Computed values

Within DD-PBE0 on HSE06 geometries, C on O's site next to Lu on Hf's site in monoclinic HfO2 (P21/c) (charge +2, spin 1/2, on the O site with 3 Hf at a mean 2.08 Å, about C1 symmetry, nucleus: O with 4 Hf at 2.12 to 2.28 Å, 2.56 Å from the atom with the most spin) is found to have a ¹⁷O A_iso of -9.27 MHz, a ¹⁷O anisotropic hfi parameter (A∥ − a)/2 of -2.73 MHz, a nuclear quadrupole coupling constant of ¹⁷O of -1.11 MHz and a ∫(ρ↑ − ρ↓) dV over the atom's Voronoi cell of 0.021 electrons.